DFT results

r2SCAN+rVV10 run on AgNH₃I (space group P2₁/m) finished: EFG tensor eigenvalue Vzz for Ag = -16.7 ×10²¹ V/m², Ag-site field-gradient asymmetry parameter = 0.60, EFG tensor eigenvalue Vzz for N = -5.28 ×10²¹ V/m², N-site field-gradient asymmetry parameter = 0.03, N NQCC (absolute value) = 2.61 MHz, highest nuclear quadrupole resonance frequency of nitrogen = 1.97 MHz
r2SCAN run on monoclinic lithium boronitride finished: EFG tensor eigenvalue Vzz for B = -3.60 ×10²¹ V/m², B-site field-gradient asymmetry parameter = 0.02, B NQCC (absolute value) = 3.53 MHz, highest nuclear quadrupole resonance frequency of boron = 1.76 MHz